URb₂Br₅F (No. 8) was studied in r²SCAN+U, where its principal EFG component Vzz at the F site equals 1.66 ×10²¹ V/m² and its ηQ(F) equals 0.03. Y2Ru5GeB2 (P4/mbm) was studied in r2SCAN, where its principal EFG component Vzz at the B site equals -0.07 ×10²¹ V/m², its ηQ(B) equals 0.55, its B quadrupolar coupling constant CQ (absolute value) equals 0.072 MHz and its frequency of the uppermost B NQR line equals 0.038 MHz.